At the SevenNet-l3i5 (machine-learned potential) level, In6SbPTe4 (C2/m, #12) shows a cell volume per atom of 28.7 Å³/atom.
According to hybrid DFT (HSE06), NaMgAu2In2 (P-3m1, #164) has a cell volume per atom of 21.0 Å³/atom.